* β-Si3N4(0001) surface terminated with 6.0 NH2 and 6.0 NH per nm², band of the Si-N stretch of NH2 bonded to Si (mixed with the motion of the slab's own bonds; the lower in wavenumber of 2 such; one mode per cell) at the reacting site after the step N-H* + Hf(NMe2)4 → N-Hf(NMe2)3* + HNMe2, 1.5 nm² cell: rev-vdW-DF2 (remark: the product may have lower forms) average interatomic distance in the bonds that stretch 1.757 Å
* monoclinic ZrO2 [P21/c, no. 14], Ti_Zr-v_O associate, charge -1, spin 1/2, on the O site with 3 Zr at a mean 2.09 Å, about C1 symmetry, nucleus: Ti with 6 O at 2.04 to 2.40 Å, part of the defect and with the most spin: HSE06 (remark: transition-metal guests' couplings missed their lab check; much of the isotropic part may be the PAW potential's error; the orbital term is left out, and may be large) principal value of A(⁴⁷Ti) with the smallest magnitude 3.43 MHz, intermediate-magnitude principal value of the ⁴⁷Ti hyperfine tensor 14.9 MHz, principal value of A(⁴⁷Ti) with the largest magnitude 54.6 MHz, core correction A_1c to the isotropic ⁴⁷Ti HFCC 66.8 MHz
* amorphous oxide with a metal composition of In:Ga:Zn = 4:1:1, O atom (of a hydroxyl; neighbours In at 2.16 Å (which has 6 O), In at 2.23 Å (5 O), In at 2.51 Å (6 O); H at 0.988 Å; 0.99 Å from the defect) at interstitial H (charge +1; as a hydroxyl; nearest metals Ga at 2.6 Å, In at 2.6 Å, In at 2.8 Å, In at 3.0 Å and In at 3.3 Å), 1 eV broadening, energy scale calibrated to ZnO's measured peak: r2SCAN with a full core hole (remark: such values missed their lab check; a learned potential made the glass; the structure isn't a minimum in HSE06; includes a lasting rearrangement of the glass) O K-edge onset energy (σ = 0.25 Mb) 533.06 eV, center of mass of the O K-edge XAS spectrum between 528 and 548 eV 539.24 eV, energy of the 1st of 2 peaks in the oxygen K-edge X-ray absorption spectrum 534.8 eV, position of the 2nd of 2 oxygen K-edge absorption peaks 539.3 eV
* amorphous oxide of Ga and Zn in the atomic ratio 1:5, Zn atom (bonded to 4 O at 1.94 to 2.03 Å) (the lower in coupling of 2 such), defect-free, quenched sample 7: r2SCAN with semicore states (remark: such values missed their lab check; a learned potential made the glass) QCC C_Q for Zn-67 16.1 MHz
* antipolar orthorhombic (Pbca) Hf0.5Zr0.5O2 with Lu on 6.25% of the cation sites and compensating vacancies on 1.56% of the O sites, clamped to the polar phase's (111) plane at +2% biaxial strain, in its own lowest orientation, one quasi-random Hf15Zr15Lu2O63 cell: r2SCAN+rVV10 effective coordination number of oxygen 3.4, average length of bonds to O 2.154 Å
* cubic InAs [F-43m, no. 216], in shear on (110) along [001], other stresses relaxed: r2SCAN ε_⊥ (normal to the slip plane) at shear strain γ = 1.4% 0.0 %, ε_⊥ (normal to the slip plane) at shear strain γ = 3.5% 0.0 %, ε_⊥ (normal to the slip plane) at shear strain γ = 7% 0.0 %, ε_⊥ (normal to the slip plane) at shear strain γ = 10.5% 0.1 %, ε_⊥ (normal to the slip plane) at shear strain γ = 14% 0.2 %, ε_⊥ (normal to the slip plane) at shear strain γ = 17.5% 0.4 %
* oxidative reaction between the ClO⁻ ion and the Si–H bond of Si(SiH3)2(OH)–H (a molecular model of silicon) in aqueous medium, 3 further explicit waters, etchant at 1 mol/L, multistep oxidation: DLPNO-CCSD(T)/CBS//B3LYP-D4 plus ωB97M-V/SMD solvation (remark: this method missed its lab check; the change with temperature is unreliable; only the oxidant's O transfer was searched, and its Cl transfer may be much faster) per-bond log10 TST rate (rate in s⁻¹) for 1 M etchant at T = 80 °C 1.5
* cyclo[C(CH2O)CHCHCHCH] adsorbed on Pt(111): RPBE//rev-vdW-DF2 (remark: the same calculation in rev-vdW-DF2 missed its lab check) formation energy relative to H2O(g), CH4(g) and H2(g) 8.72 eV
* amorphous In-Ga oxide (In:Ga = 2:1), O atom (neighbours In at 2.07 Å (which has 5 O), In at 2.08 Å (5 O), In at 2.24 Å (6 O)), defect-free, quenched sample 5, 1 eV broadening, energy scale calibrated to ZnO's measured peak: r2SCAN with half a core hole (remark: not checked against measurements; a learned potential made the glass) O K-edge absorption cross section at the 1st of 4 peaks 0.88 Mb, O K-edge XANES peak height (absolute cross section, 2nd of 4 peaks) 1.16 Mb, oxygen K-edge X-ray absorption cross section at peak 3 of 4 0.62 Mb, photoabsorption cross-section σ at O K-edge peak 4 of 4 0.50 Mb
* bare Ru(0001), Zr atom (bonded to 4 N, and to 2 Ru of the surface) of intact adsorbed Zr(NEtMe)4, coverage 0.63 per nm²: r2SCAN ΔSCF on r2SCAN+rVV10 geometries (remark: its lab check passed, but had no case like this; its calibration, in a metal, may not carry over; less sure for a transition metal in a compound) E_B(Zr 3d5/2) (E_F = 0, calibrated to one experimental line) 180.00 eV
* tetragonal Ti2N [P42/mnm, no. 136], phosphorus diffusing interstitially, at rest P takes a site of N and pushes that atom out, in the slowest direction, within the (001) plane: PBEsol + harmonic transition-state theory on rescaled r2SCAN geometries and vibrations (remark: not checked against measurements; the lowest interstitial has a host atom off its site, which may take a high barrier to reach; in the undisturbed crystal it would dissolve less, bind to vacancies more strongly and perhaps move faster; one saddle of the network is mostly a move of host atoms, with an assumed prefactor; a lower path may have been missed; reaching this path from the most stable site may cost more) log₁₀ D (D in m²/s) at 100 °C -44.8, log₁₀ D (D in m²/s) at 400 °C -27.8, log₁₀ D (D in m²/s) at 800 °C -20.0, activation energy for diffusion from the Arrhenius slope at 400 °C 2.82 eV, log₁₀ of the diffusivity prefactor in m²/s at 400 °C -6.7
* the reaction (CH3)3CNH2* → CH3C(CH2)(CH3)NH2* + H* on Rh(111) precovered with 9.9 F per nm², 1.01 nm² cell: harmonic transition-state theory on RPBE//rev-vdW-DF2 (remark: may be too fast, as any rise to the separated fragments isn't counted) 200 °C forward rate constant, log10(k/s⁻¹) 3.3, 300 °C forward rate constant, log10(k/s⁻¹) 4.9, 400 °C forward rate constant, log10(k/s⁻¹) 6.1
* Hf on Ti's site in amorphous Ti35Al15N50, mean over sites: PBEsol on r2SCAN geometries (remark: not checked against measurements; a learned potential made the glass; some hops don't start from their lowest state; only 2 sites gave a value; sites were chosen for an easy hop of the host's atom) impurity–vacancy binding energy with a neighboring V_Ti (positive values mean attraction) 0.26 eV, Q − Q_self for the vacancy hop, with Ti as the self-diffusing atom (barrier difference less binding) -0.45 eV
* migration of Ti atoms along the symmetric Σ7 [-111] tilt grain boundary on the (321) plane in fcc Ir: PBEsol (remark: the same calculation in r2SCAN missed its lab check) segregation energy, E_seg, with respect to the most stable bulk site in Ir (negative for attraction) -0.04 eV
* GaF3(01-12) with one added GaF3 unit, reaction Ga* + 3 F* + SiI4(g) → GaF2I(g) + SiFI3(g) at the added Ga atom (originally bonded to 6 F), 2.01 nm² cell: r2SCAN+rVV10 (remark: this method missed its lab check on which materials etch) overall reaction energy per removed atom 1.78 eV
* pristine molybdenum (110) substrate, C atom (bonded to 2 H and O, and to 2 Mo of the surface) of intact adsorbed HCHO, coverage 0.89 per nm²: r2SCAN ΔSCF on r2SCAN+rVV10 geometries (remark: not checked against measurements) ΔBE(C 1s) vs. C bonded to 2 H and O in HCHO(g) (adsorbate-free surface work function added) -4.76 eV, initial-state part of the C 1s shift (relative to C bonded to 2 H and O in gaseous HCHO, after adding the adsorbate-free surface's work function) -0.13 eV, final-state (screening) part of the C 1s shift (relative to C bonded to 2 H and O in gaseous HCHO, after adding the adsorbate-free surface's work function) -4.63 eV
* cubic OsAl [Pm-3m, no. 221], Ta_Al center: RPBE on r2SCAN geometries (remark: not checked against measurements) heat of solution of tantalum (references: bulk Ta and bulk Al) -0.67 eV
* gaseous TaF4(SMe), name: tetrafluoro(methanethiolato)tantalum: CCSD(T)//ωB97X-D3(BJ) (remark: not checked against measurements) ionization energy without geometry relaxation 10.33 eV, adiabatic ionization potential 9.36 eV, electron affinity (vertical) 0.86 eV, electron affinity (adiabatic) 1.40 eV, vertical detachment energy (VDE) of the anion 1.90 eV
* HfSiO4 [I41/amd], B on Si's site next to a vacancy of O, charge +2, spin 1/2, about Cs symmetry: DD-PBE0 on HSE06 geometries total spin-up minus spin-down population of the B atoms -0.02 electrons, total spin-up minus spin-down population of the Hf atoms -0.01 electrons, total spin-up minus spin-down population of the O atoms 1.03 electrons, total spin-up minus spin-down population of the Si atoms 0.00 electrons
* glassy AlN, reaction Al-N + CH3OH → Al-OCH3 + H-N of one molecule with one Al-N bond, at one 1.92 Å bond picked as typical, with the attacked Al bonded to 4 N, and the leaving N to 4 Al at angles of 102°, 106° and 124° to the bond: r2SCAN+rVV10 (remark: this method missed its lab check on reaction energies; a learned potential made the glass; other bonds change too; the search is unsure in glasses with a metal; the molecule falls apart with no barrier; the attacked bond doesn't fully break) overall reaction energy from the free gas molecule and guest-free glass to the product (negative if downhill) 4.58 eV
* a single Pb adatom on monolayer 1T-HfS2: PBEsol (remark: the same calculation in r2SCAN+rVV10 missed its lab check on barriers) ΔE_hop, easy direction 0.405 eV
* gaseous AlFBr2, name: dibromofluoroaluminium: binary-encounter-Bethe (BEB) theory on G0W0 levels//ωB97X-D3(BJ) (remark: not checked against measurements) incident electron energy at maximum ionization cross section 68 eV
* amorphous In-Zn oxide (In:Zn = 1:2), O atom (neighbours Zn at 1.95 Å (which has 4 O), Zn at 1.96 Å (4 O), Zn at 2.01 Å (4 O), In at 2.28 Å (7 O)), defect-free, quenched sample 3, 1 eV broadening, energy scale calibrated to ZnO's measured peak: r2SCAN with a full core hole (remark: such values missed their lab check; a learned potential made the glass) O K-edge onset energy (σ = 0.25 Mb) 531.75 eV, center of mass of the O K-edge XAS spectrum between 528 and 548 eV 538.50 eV, energy of the 1st of 3 peaks in the oxygen K-edge X-ray absorption spectrum 534.0 eV, position of the 2nd of 3 oxygen K-edge absorption peaks 538.1 eV, O K-edge XAS peak energy E_peak (3rd of 3) 543.7 eV
* OH-terminated α-cristobalite SiO2(101) with 4.9 single Si-OH groups per nm², band of the Hf-N stretch of N bonded to two C and Hf (mixed with the rock of CH3 bonded to N; symmetric N-C stretch of CH3 bonded to N; one mode per cell) at the reacting site after the step O-Hf(C5H5)(NMe2)2* → O-HfH(C5H5)(NMe2)* + MeN=CH2 (earlier: HfCp(NMe2)3 binds at O-H and loses NMe2 as HNMe2), 1.6 nm² cell: rev-vdW-DF2 (remark: such values missed their lab check in r2SCAN+rVV10; the product may have lower forms) harmonic frequency 528 cm⁻¹